DFT results

1. CrTiSnO6 [P42nm]: r2SCAN+U T_C 7.3 K, mean-field critical temperature 10 K, Θ_CW 10 K, bandwidth of the spin-wave dispersion 4.7 meV, spin-wave stiffness coefficient 14 meV Å², magnetic exchange stiffness (A_ex) 0.11 pJ/m
2. tetragonal At2 Na4 O1 [I4/mmm, #139]: r2SCAN+rVV10 energy separation between the two highest valence bands 0.00 eV